Calculated properties

LAK with a full core hole on r2SCAN geometries predicts that an O atom (neighbours Zn at 1.97 Å (which has 3 O), Zn at 2.00 Å (4 O), Zn at 2.09 Å (4 O), In at 2.10 Å (5 O); 2.43 Å from the defect) at an O vacancy (charge 0; the missing O was bonded to 2 In and 2 Zn; nearest metals Zn at 1.7 Å, In at 2.0 Å, Zn at 2.3 Å, In at 2.5 Å and In at 3.2 Å) in non-crystalline In–Ga–Zn oxide with [In]:[Ga]:[Zn] = 3:1:2 (broadened by 1 eV, energy scale aligned to the experimental peak of ZnO) (remark: not checked against measurements; a learned potential made the glass; it may ionize in a larger cell) has an O K-edge σ_abs at peak 1 of 3 of 0.90 Mb, an O K-edge absorption cross section at the 2nd of 3 peaks of 0.54 Mb and a maximum cross-section of the 3rd of 3 peaks in the O K-edge absorption spectrum of 0.48 Mb. HSE06 hybrid DFT gives a Ge3≡Ge• dangling bond near the GeO2/Ge(001) interface (1.4 Å deep in Ge, measured from interface 2) (remark: one site in one model) a net spin moment of the cell at charge +1 of 0.00 μB, a closest-neighbor bond length of the Ge atom, to another Ge, charge state +1 of 2.48 Å and an IAO partial charge on Ge (charge state +1) of 0.35 e. HSE06 hybrid DFT predicts that the Fe_Sc defect in monoclinic ordered Sc0.125Al0.875N [No. 8] (ordered alloy) (remark: less sure for a partly filled d or f shell; the host's gap may be too narrow; this method missed its lab check) has an E(+/0) - E_VBM of 0.68 eV, a donor ionization energy (+/0) of 4.70 eV, an acceptor ionization energy (0/−) of 3.57 eV and an E_CBM - E(0/−) of 1.80 eV. rev-vdW-DF2 predicts that adsorbed RhCl(CO)2 on Rh(111) has a shortest bond from adsorbate Rh to surface Rh of 2.50 Å, a shortest adsorbate-to-substrate C–Rh bond distance of 1.94 Å, a shortest adsorbate-to-substrate Cl–Rh bond distance of 2.50 Å, a longest Rh–C bond in the adsorbed species of 2.02 Å, a C-O bond length of the adsorbed species of 1.18 Å and a Rh-Cl bond length of the adsorbed species of 2.59 Å. r2SCAN meta-GGA predicts that an O atom (bonded to 3 Ga; 3.08 Å from the defect) at an O vacancy holding one H (charge -1; as H on metal; the missing O was bonded to 3 Ga; nearest metals Ga at 1.8 Å, Ga at 1.9 Å, Ga at 2.4 Å, Ga at 3.3 Å and Ga at 3.6 Å) in amorphous form of Ga2O3 (remark: not checked against measurements; a learned potential made the glass; metals trap two of the electrons, and in HSE06 such forms are almost never as stable as charge +1; without the cell's charged background, about 0.2 eV higher per unit of positive charge; with the core hole its sign may differ) has an O 1s BE shift (initial state only) vs. mean O BE of the defect-free film of 0.06 eV and an initial-state oxygen 1s core-electron binding energy minus that of the same atom without the defect of -0.16 eV. r2SCAN+rVV10//rev-vdW-DF2 predicts that the decomposition of chemisorbed or physisorbed SiH2Cl2 to surface-bound SiHCl2 and H on Si/Ti-terminated Ti5Si3(0001) (remark: the same calculation in rev-vdW-DF2 missed its lab check; the saddle has no imaginary mode on a rigid slab; run without spin, with rev-vdW-DF2's change with spin added; the program warned about an electronic state; it probably has a faster way to split) has a saddle-point energy with respect to the gaseous reactant of -2.39 eV. r2SCAN on r2SCAN+rVV10 geometries predicts that a C atom (in C8H8O2Ru; bonded to O and Ru, and to 3 W of the surface; one of 2 alike) of reacted tricarbonyl(1,3-cyclohexadiene)ruthenium (split into C8H8O2Ru (on W) and CO (on W)) on bare W(110) (coverage 0.88 per nm²) (remark: other products may be lower) has a net Bader charge of the carbon atom in the ground state of -0.10 e, a C Bader charge (core-hole state, incl. hole charge) of -0.66 e, a ΔN_Bader of the adsorbate (core-hole state minus ground state, overestimates charge transfer) of 1.05 and a max–min spread in initial-state C 1s chemical shifts among like atoms of 0.18 eV. r2SCAN meta-GGA predicts that the Cu_Ga defect in CuAu-ordered Ga0.5Al0.5As [No. 115] (ordered alloy) (remark: this charge state isn't settled) has a shortest Cu–As separation, defect charge 0 of 2.37 Å and a Cu dopant offset from the lattice site at q = 0 of 0.03 Å. harmonic transition-state theory on rev-vdW-DF2 gives the reaction cyclo[CH(SiH2)CHCHCHCH]* → cyclo[CH(SiH)CHCHCHCH]* + H* on Si-terminated ZrSi2(021) (axes c < a < b) (remark: this method missed its lab check on barriers) a log10(kf/s⁻¹) at 200 °C of 8.2, a log10(kf/s⁻¹) at 300 °C of 9.1, a log10(kf/s⁻¹) at 400 °C of 9.7 and a log10 of the site-normalized backward rate constant in s⁻¹ at unit coverages, 300 °C of 6.9. r2SCAN+rVV10 gives single-layer HfSe2 stacked on polar single-layer In2S3 with the α-In2Se3 structure (1×1/1×1 stacking, polar layer strained to match, polarization pointing toward HfSe2 on its tetrahedral side) (remark: not checked against measurements) an Eb of 16.59 meV Å⁻², an interlayer spacing d (between the facing atomic planes) of 3.070 Å and a net electron transfer from the polar layer into HfSe2 of -0.38 ×10¹² cm⁻². RPBE//rev-vdW-DF2 predicts that the reaction cyclo[C(CH2CH3)CH2CH2CHCH]* → EtCpH* + H* on Ni/Si-terminated NiSi(111) (EtCpH: 1-ethylcyclopentadiene) (remark: not checked against measurements) has a ΔEr (each adsorbed species calculated separately) of 0.25 eV. B3LYP-D4/C-PCM gives the third TS of the aqueous Si(OSiH3)(OH)2-OH + HF reaction (Si-O bond-breaking pathway, cluster model of SiO2) (3 further explicit waters, etchant at 1 mol/L, associative path; at this point: Si-O breaks) a Si–O distance to the leaving group of 2.299 Å and an absolute value of the imaginary frequency of 155 1/cm.